First-principles data

We ran r2SCAN+U on the (001) surface of Mn2FeWO6 (P1) (ending in Mn over 3 O, from the bulk band edges) and found that its ionization energy is 5.94 eV. We ran r2SCAN with HSE06 band edges on O incorporated on the Te sublattice (O_Te) in B3 beryllium telluride and found that its ZPL energy for electron capture by the -1 charge state is 1.51 eV, its dFC (electron capture, initial charge state -1) is 0.34 eV, its ⟨ħω⟩ (e⁻ capture, initial q = -1) is 53 meV, its lower bound on the electron–phonon coupling strength (Huang–Rhys S) for electron capture at defect charge -1 is 6.4, its classical ΔEb for nonradiative electron capture at charge -1 is 1.03 eV and its luminescence peak if a centre of charge -1 captures an electron radiatively is 1.18 eV. We ran HSE06 hybrid DFT on the (001) monoclinic copper selenate surface (P2_1/m, #11) (O (out of SeO) termination above Se (out of SeO) and 2 O, from the bulk band edges) and found that its E_vac − E_CBM is 6.85 eV. We ran r2SCAN meta-GGA on Li/Ta site exchange in L-LiTa3O8 (charge: 0) and found that its formation energy of a close antisite pair is 1.82 eV. We ran r2SCAN with HSE06 band edges on N incorporated on the O sublattice (N_O) in ordered inverse spinel zinc orthostannate (P4_122, #91) (crystallographic site 8d, x/a = 0.26, y/b = 0.48, z/c = 0.99) and found that its E_ZPL (hole capture, initial charge -1) is 1.98 eV, its lattice relaxation energy for hole capture by the -1 charge state is 0.63 eV, its mean energy of the phonons coupled to hole capture by a centre of charge -1 is 48 meV, its S (Huang–Rhys, lower bound) for h⁺ capture at q = -1 is 13.3, its classical hole capture barrier from the configuration coordinate diagram (initial charge -1) is 0.72 eV and its emission peak energy for radiative hole capture in charge state -1 is 1.35 eV. We ran r2SCAN with HSE06 band edges on interstitial H in Ca3Al3NbSi2O14 (P321) and found that its emission linewidth at room temperature for hole capture by the 0 charge state is 0.79 eV. We ran r2SCAN meta-GGA on the (100) monoclinic Ce4Tm11S22 surface (C2/m, #12) (S termination above Tm and, on the other side, S termination above Tm and S) and found that its surface energy averaged over both terminations is 0.97 J/m^2 and its mean tensile surface stress averaged over in-plane directions is 0.1 N/m. When the (010) surface of SnRuTe (P21/c) (ending in Sn over Te) is calculated with r2SCAN meta-GGA, the surface energy is 1.16 J/m^2. As measured, TeO2 (Pbca) has a density of 5.9 g/cm³ (tellurite) and a formation enthalpy of -77.1 kcal/mol, or -1.11 eV/atom (tellurite). As measured, TeO2 (P41212) has a cohesive energy of 3.57 eV per atom (heats of formation). When beta-tellurium dioxide is calculated with r2SCAN+rVV10, the ΔE_hull is 7 meV/atom, the cohesive energy (E_coh) is 3.85 eV/atom, the ρ_calc is 5.80 g/cm3 and the formation energy with SOC is -1.095 eV/atom. When tetragonal TbHoO2Br2 (P4mm, #99) is calculated with r2SCAN+rVV10, the minimum holmium–oxygen bond distance d_min is 2.21 Å, the minimum terbium–oxygen bond distance d_min is 2.23 Å, the minimum terbium–bromine bond distance d_min is 3.14 Å and the minimum holmium–bromine bond distance d_min is 3.15 Å. We ran DD-RSH-CAM on N on As's site in Hf2RhIrAs2 (Pm) (site 1b at 0.12 0.5 0.88) and found that its acceptor level (0/−1) above Ev is 0.04 eV and its acceptor level (0/−1) below Ec is 0.44 eV. When Li incorporated on the Mg sublattice (Li_Mg) in tetragonal magnesium orthotitanate (multiplicity 4, Wyckoff letter c, fractional position 0.25, 0.25, 0.38) is calculated with r2SCAN with HSE06 band edges, the acceptor level (0/−1) above Ev is 1.07 eV and the acceptor level (0/−1) below Ec is 4.16 eV. We ran r2SCAN+rVV10 on the (001) surface of SnIr2S5 (P2/m) (ending in S over Sn) and found that its surface energy is 0.16 J/m^2. Measurements on BN (cubic, F-43m) find a defect level below the conduction band of 0.32 eV (single crystal, for S, donor, activation energy). We ran HSE06 hybrid DFT on S incorporated on the N sublattice (S_N) in cubic boron nitride (F-43m, #216) (remark: further charges may be stable) and found that its donor level (+1/0) above Ev is 5.69 eV and its donor level (+1/0) below Ec is 0.11 eV. When interstitial F in Pb2(SO4)F2 (C2/c) (in the growth that favours it most) is calculated with r2SCAN with HSE06 band edges (remark: further charges may be stable), the defect formation energy at mid-gap is -0.34 eV. When S incorporated on the N sublattice (S_N) in zinc-blende aluminum nitride is calculated with HSE06 hybrid DFT, the donor level (+1/0) above Ev is 4.48 eV and the donor level (+1/0) below Ec is 0.08 eV. When the (010) surface of NaLa2OsO6 (P21/c) (ending in O over O and La) is calculated with r2SCAN meta-GGA, the surface energy is 1.26 J/m^2. We ran HSE06 hybrid DFT on a random alloy of CuIn0.233Sc0.767O2 (R-3m) and found that its bandgap calculated with spin–orbit coupling (SOC) is 3.22 eV, its smallest direct gap among the calculated k-points is 3.87 eV and its theoretical Eg bowing factor is 1.65 eV. We ran r2SCAN meta-GGA on the (10-1) monoclinic Ga3AlN4 surface (Cm, #8) (Ga2N2 termination above GaAlN2, from the bulk band edges) and found that its E_vac − E_CBM is 3.12 eV. We ran r2SCAN+rVV10 with HSE06 band edges on Al incorporated on the Ge sublattice (Al_Ge) in monoclinic SnGeS3 (P2_1/c, #14) (remark: further charges may be stable) and found that its acceptor level (0/−1) above Ev is 0.20 eV and its acceptor level (0/−1) below Ec is 1.97 eV. We ran HSE06 hybrid DFT on a random mixed crystal of Ca0.875Sr0.125SiO3 (P-1, #2) and found that its bandgap calculated with spin–orbit coupling (SOC) is 6.52 eV and its theoretical Eg bowing factor is 0.24 eV. When MoO3 (Pnma) is measured, the electron affinity is 6.4 eV. When the (10-1) monoclinic molybdenum(VI) oxide surface (Pc, #7) (a half layer of O termination above O, from the bulk band edges) is calculated with HSE06 hybrid DFT, the E_vac − E_CBM is 5.72 eV. We ran r2SCAN+rVV10 on the (101) triclinic C28H24CoN4O10 surface (P-1, #2) (HO (out of CH2O) termination above C (out of C2ON), N (out of H2ON), H (out of H3O), C and CH2 and, on the other side, H termination above H2O (out of H3O), H2O (out of H2ON), CON (out of C2ON), C, CH (out of CH2O) and C) and found that its surface energy averaged over both terminations is 0.20 J/m^2 and its mean tensile surface stress averaged over in-plane directions is -0.1 N/m. We ran r2SCAN+rVV10 with HSE06 band edges on F on Te's site in MgTe (F-43m) and found that its E_ZPL (hole capture, initial charge 0) is 2.33 eV, its lattice relaxation energy for hole capture by the 0 charge state is 1.04 eV, its mean energy of the phonons coupled to hole capture by a centre of charge 0 is 21 meV, its S (Huang–Rhys, lower bound) for h⁺ capture at q = 0 is 49.3, its classical hole capture barrier from the configuration coordinate diagram (initial charge 0) is 0.40 eV and its emission peak energy for radiative hole capture in charge state 0 is 1.29 eV.